- TiW2Ta2 (Cm, monoclinic): DFT (PBE) shortest W nearest-neighbour distance 2.753 Å, maximum distance from W to its first-shell neighbors 3.322 Å
- ordered W0.5Mo0.5 (C2/m, monoclinic): DFT (PBEsol) shortest W nearest-neighbour distance 2.714 Å, maximum distance from W to its first-shell neighbors 2.727 Å
- TaWSSe3 (Pm, monoclinic): r²SCAN+D3(BJ) shortest W nearest-neighbour distance 2.420 Å, maximum distance from W to its first-shell neighbors 2.555 Å
- W2MoS6 (Cm, monoclinic): PBE+D3(BJ) shortest W nearest-neighbour distance 2.397 Å, maximum distance from W to its first-shell neighbors 2.409 Å
- HfWO5 (Pm): DFT (PBEsol) shortest W nearest-neighbour distance 1.791 Å, maximum distance from W to its first-shell neighbors 2.082 Å
- ordered W0.875Mo0.125 (C2/m, monoclinic): r2SCAN meta-GGA shortest W nearest-neighbour distance 2.741 Å, maximum distance from W to its first-shell neighbors 2.745 Å
- WMoGeSi3 (Pm): DFT (PBEsol) shortest W nearest-neighbour distance 2.591 Å, maximum distance from W to its first-shell neighbors 2.719 Å
- ordered W0.25Mo0.75O3 (Pm, monoclinic): rev-vdW-DF2 shortest W nearest-neighbour distance 1.711 Å, maximum distance from W to its first-shell neighbors 2.069 Å
- γ-WO3: DFT (PBEsol) shortest W nearest-neighbour distance 1.790 Å, maximum distance from W to its first-shell neighbors 2.092 Å
- TaWC (C2/m, monoclinic): DFT (PBE) shortest W nearest-neighbour distance 2.135 Å, maximum distance from W to its first-shell neighbors 2.141 Å
- TiWMo2Se6Te2 (Cm, monoclinic): PBE+D3(BJ) shortest W nearest-neighbour distance 2.530 Å, maximum distance from W to its first-shell neighbors 2.739 Å
- WP2 (C2/m): r2SCAN meta-GGA shortest W nearest-neighbour distance 2.466 Å, maximum distance from W to its first-shell neighbors 3.191 Å